Computed values

a threefold-coordinated Si atom (C_3≡Si•) near the interface of SiO2 on polar 4H-SiC faces (0.8 Å into the 4H-SiC from interface 1, the Si face, (0001), of 4H-SiC against SiO2, total charge 0, reaction: Si-H + NH3 → Si-NH2 + H2) was studied in HSE06 + transition-state theory with a kT/h prefactor (remark: one path at one site in one model; the bonds that change differ from those named; more than one step, with one saddle converged; not checked against measurements), where its log10(kf/s⁻¹) with zero-point energy correction at 125 °C equals -10.5, its log10(kf/s⁻¹) with zero-point energy correction at 400 °C equals -0.7, its log10 kr (s⁻¹, ZPE-corrected, T = 125 °C) equals -10.8 and its log10 kr (s⁻¹, ZPE-corrected, T = 400 °C) equals -0.9.